Task: estimate the DFT-HSE06 result for the (11-20) surface of trigonal CoAu2AgIn (P3m1) (d_slab = 8.7 Å) (remark: doubtful: the cells may differ in a second way, such as a distortion that only some of them made, so their differences needn't come from the stated change).
Answer: work function 4.5 eV

Task: estimate the DFT-HSE06 result for the (001) surface of monoclinic PdAuBi4 (P21/c) (d_slab = 10.2 Å).
Answer: work function 4.0 eV

Task: estimate the BEEF-vdW result for the (001) surface of monoclinic Sc3Zr2Co2 (C2/m) (d_slab = 14.9 Å).
Answer: work function 2.9 eV

Q: What does DFT-HSE06 give for a (101) slab of PtGaSi (~10 Å thick, indexed on the ordered crystal's axes)?
A: The work function is 4.8 eV.

Q: What does DFT-r2SCAN give for the (100) surface of MgAgCu2 (I4/mmm) (5.8 Å film) (remark: doubtful: the k-mesh, or the interpolation on it, may be too coarse)?
A: The work function is 4.1 eV.

Q: What does DFT-PBEsol give for the (10-11) surface of ZrFe6Ge6 (P6/mmm) (7.6 Å film) (remark: not the ground state)?
A: The work function is 4.6 eV.

Q: What does DFT-HSE06 give for the (100) surface of CrB-type manganese monoboride (d_slab = 7.3 Å)?
A: The work function is 4.1 eV.

Task: estimate the HSE12s result for the (101) surface of tetragonal Ta5Ga3 (I4/mcm) (d_slab = 11.3 Å).
Answer: work function 4.3 eV